Crystal	Symmetry	System	Functional	Remark	Result
Sc4BiTeSeS	P2/m	-	BEEF-vdW	doubtful: it includes the strain energy of another functional's geometry	enthalpy of formation -1.3 eV atom⁻¹
Cu3Ni3Sn2	Pm	(010)-plane biaxial strain: +2.4%	r²SCAN	-	average volume per atom 14 A^3/atom
AgAl6Co	R-3	-	GGA-PBEsol	-	ρ 3.722 g/cc; average nearest-neighbor distance 2.306 Å; unit cell dimension a 5.076 Å; cell parameter along the c axis 19.71 Å; average distance from the Al site to the atoms in its nearest-neighbour shell 2.273 Å
ordered Mg0.5Cd0.5TlF3	P4/mmm	at 6 GPa	r²SCAN	doubtful	directionally averaged hole effective mass (harmonic mean) 0.855 m_e